r2SCAN run on Sr2Au [Pnnm] finished: C44 = 11.9 GPa, C55 = 8.9 GPa, C66 = 17.5 GPa
r2SCAN run on NiZrS₂ [Pnma] finished: imaginary part of the interband dielectric function at 3 eV = 9.5, imaginary part of the interband dielectric function at 5 eV = 6.6
r2SCAN run on La₂Au₃Zn₄Ga [P4̄m2] finished: Au–Zn nearest-neighbor distance = 2.56 Å, Zn–Ga nearest-neighbor distance = 2.59 Å, La–Zn nearest-neighbor distance = 3.32 Å
r2SCAN+U run on BaCu₂(PO₄)₂ [P1̄] finished: Weiss temperature = -15 K